We ran LDA on HfN (P-6m2) (remark: doubtful: it includes the strain energy of another functional's geometry) and found that its energy relative to the P63/mmc structure is 378.3 meV/atom.

We ran PBEsol on MnZn₃ (R3̄m, rhombohedral) (remark: not the ground state; doubtful: it includes the strain energy of another functional's geometry) and found that its energy relative to the P63/mmc structure is 107.8 meV/atom.

When c-boron nitride is calculated with LDA, the energy relative to the P63/mmc structure is -66.19 meV/atom.

We ran PBE on indium monosulfide (F4̄3m, cubic) (remark: doubtful: it includes the strain energy of another functional's geometry) and found that its energy relative to the P63/mmc structure is 248.8 meV/atom.

We ran MACE-MPA-0 (machine-learned potential) on D03 Mn₃Ge and found that its energy relative to the P63/mmc structure is 19.21 meV/atom.

When NaCl-type zirconium monoarsenide is calculated with PET-OMat-S (machine-learned potential), the energy relative to the P63/mmc structure is 61.79 meV/atom.

We ran PW91 on ferrous sulfide (P6₃mc, hexagonal) (remark: doubtful: it includes the strain energy of another functional's geometry) and found that its energy relative to the P63/mmc structure is 1.98 meV/atom.

When sodium disulfide (Pm3̄m, cubic) is calculated with revPBE (remark: doubtful: it includes the strain energy of another functional's geometry), the energy relative to the P63/mmc structure is 358.4 meV/atom.

We ran r2SCAN on epsilon-gallium(II) telluride (remark: doubtful: it includes the strain energy of another functional's geometry) and found that its energy relative to the P63/mmc structure is 0.55 meV/atom.

When β-CuBr (P63mc) is calculated with r2SCAN (remark: doubtful: it includes the strain energy of another functional's geometry), the energy relative to the P63/mmc structure is -55.35 meV/atom.

We ran LDA (VWN) on diamond (carbon) (remark: doubtful: it includes the strain energy of another functional's geometry) and found that its energy relative to the P63/mmc structure is -10.65 meV/atom.

We ran r2SCAN on R8 germanium (R3̄, rhombohedral) (remark: doubtful: it includes the strain energy of another functional's geometry) and found that its energy relative to the P63/mmc structure is 168.9 meV/atom.

We ran MACE-MPA-0+D3(BJ) (machine-learned potential) on barium hydride (Fm3̄m, cubic) and found that its energy relative to the P63/mmc structure is 40.93 meV/atom.

When strontia (P6₃/mmc, hexagonal) (hexagonal wurtzite as starting point) is calculated with WC (remark: doubtful: it includes the strain energy of another functional's geometry), the energy relative to the P63/mmc structure is -4.67 meV/atom.

We ran SCAN on beta-molybdenum diboride (R3̄m, rhombohedral) (remark: doubtful: it includes the strain energy of another functional's geometry) and found that its energy relative to the P63/mmc structure is -4.08 meV/atom.

When zinc-blende manganese antimonide is calculated with r2SCAN (remark: doubtful: it includes the strain energy of another functional's geometry), the energy relative to the P63/mmc structure is 269.3 meV/atom.

When body-centered cubic elemental silver is calculated with LDA (VWN) (remark: doubtful: it includes the strain energy of another functional's geometry), the energy relative to the P63/mmc structure is 40.67 meV/atom.

We ran PBEsol on BaCO3 (R3m) and found that its energy relative to the P63/mmc structure is -70.84 meV/atom.

We ran LDA on cristobalite-type germania (P4₁2₁2, tetragonal) (remark: doubtful: it includes the strain energy of another functional's geometry) and found that its energy relative to the P63/mmc structure is -153.5 meV/atom.

When Na2O (Pnma) is calculated with PBE, the energy relative to the P63/mmc structure is -90.91 meV/atom.

We ran r2SCAN on strontium manganite (Pm3̄m, cubic) (remark: not the ground state; doubtful: it includes the strain energy of another functional's geometry) and found that its energy relative to the P63/mmc structure is 40.02 meV/atom.

We ran PBEsol on TiGe (P6₃/mmc, hexagonal) (initial structure: NiAs type) and found that its energy relative to the P63/mmc structure is -306.4 meV/atom.

We ran PBEsol on cubic perovskite STO and found that its energy relative to the P63/mmc structure is -46.80 meV/atom.

When calcium manganate (Pnma, orthorhombic) is calculated with PW91 (remark: not the ground state; doubtful: it includes the strain energy of another functional's geometry), the energy relative to the P63/mmc structure is -76.03 meV/atom.

When molybdenum phosphide (P6₃/mmc, hexagonal) (initial structure: NiAs type) is calculated with PET-OMAD-S (machine-learned potential), the energy relative to the P63/mmc structure is 43.78 meV/atom.

When nickel arsenide (Cmc2₁, orthorhombic) is calculated with PBEsol (remark: doubtful: it includes the strain energy of another functional's geometry), the energy relative to the P63/mmc structure is -3.14 meV/atom.

We ran revPBE+D3(BJ) on caesium selenide (Pnma, orthorhombic) (remark: doubtful: it includes the strain energy of another functional's geometry) and found that its energy relative to the P63/mmc structure is -39.63 meV/atom.

When α-quartz silicon dioxide is calculated with PBEsol (remark: doubtful: it includes the strain energy of another functional's geometry), the energy relative to the P63/mmc structure is -48.33 meV/atom.

We ran PBE on CuPt-type PtAg (remark: doubtful: it includes the strain energy of another functional's geometry) and found that its energy relative to the P63/mmc structure is -8.52 meV/atom.

We ran PET-OMat-S (machine-learned potential) on bcc magnesium metal and found that its energy relative to the P63/mmc structure is 19.89 meV/atom.

We ran PBEsol+D3(BJ) on copper monoselenide (P6₃/mmc, hexagonal) (initial structure: NiAs type) (remark: doubtful: it includes the strain energy of another functional's geometry) and found that its energy relative to the P63/mmc structure is -53.86 meV/atom.

We ran PET-OMAD-S (machine-learned potential) on rock-salt zirconium mononitride and found that its energy relative to the P63/mmc structure is -38.16 meV/atom.